Simulation summary

formula & symmetry & case & theory & remark & result \\
\hline
AgCrS₄Ti & P2, no. 3 & neutral Vac_S defect (next to 2 Ag, 1 Cr and 2 Ti), 28-atom cell, from the pure elements & GAM & doubtful: it includes the strain energy of another functional's geometry & formation energy E_f 0.79 eV \\
AgPdZn₂ & P4/mmm, no. 123 & Cu_Pd defect, 1 in 8 & PBEsol & - & cell parameter a 2.854 Å; lattice parameter c 7.078 Å; ⟨dNN⟩ (dopant site, 12-fold coordination) 2.667 Å; change in average atomic volume -0.258 % \\
Hf5Al11 & P4mm & neutral H interstitial, 32-atom cell & HSE12 & - & density of states within about 0.4 eV of the Fermi energy 0.245 states/eV per atom \\
Ga₂NTi₃ & P4₁32, no. 213 & - & PET-MAD-S 1.6 (machine-learned potential) & - & incompressibility 128 GPa \\
AlC₂V₄Zn & P-6m2, no. 187 & (11-20) face, 7.2 Å film & BEEF-vdW & - & density of states within about 0.2 eV of the Fermi energy 0.856 states/eV per atom \\
RuCu3Al6 & P3m1 & neutral Cu vacancy (site 3 of 3), 30-atom cell & PBEsol & - & density of states within about 0.4 eV of the Fermi energy 0.256 states/eV per atom \\
CuRb₂Se₄Ta & Fddd, no. 70 & (010) face, 13.8 Å film & HISS & doubtful: it includes the strain energy of another functional's geometry & surface energy γ 0.20 J m⁻² \\
Ba₃LaO₄ & C2/m, no. 12 & - & HSE06 & - & calculated VBM–CBM gap 0.00 eV \\
CoGe₂NiSc & I-4m2, no. 119 & neutral Sc_Ge defect, 25-atom cell & r2SCAN & - & density of states within about 0.4 eV of the Fermi energy 0.513 states/eV per atom; spin polarization near the Fermi level 5.53 %; cell spin magnetic moment 5.684 μ_B; highest spin moment of any atom 1.142 μ_B \\
MgTi4InN2 & P-6m2 & (11-20) surface, 4.6 Å film & r²SCAN+D3(BJ)-ATM & - & work function φ 3.58 eV \\
CoMo₃Ni₂Si₃ & Imm2, no. 44 & - & PBEsol & - & V/N 14.1 A^3/atom \\
Sc2Se & P63/mmc & - & r2SCAN & - & density of states within about 0.2 eV of the Fermi energy 1.732 states/eV per atom \\
AlMn₃V₂ & P4/mmm, no. 123 & Ni_Mn defect (next to 6 Mn and 8 V), 1 in 12 & PBEsol & - & cell parameter a 2.867 Å; lattice parameter c 8.554 Å; ⟨dNN⟩ (dopant site, 14-fold coordination) 2.651 Å; change in average atomic volume -0.077 % \\
CuGa5Te8 & C2 & neutral Ga vacancy (site 3 of 4), 42-atom cell, from the pure elements & r2SCAN & doubtful & formation energy E_f 2.06 eV \\
Co₂CsP₂ & I4/mmm, no. 139 & - & PBEsol & without LO-TO splitting & maximum zone-center phonon frequency (no LO-TO splitting) 400 cm⁻¹ \\
Au₂ScY₂ & P4/mbm, no. 127 & (101) face, 11.8 Å film & PBEsol & - & surface energy γ 1.28 J m⁻² \\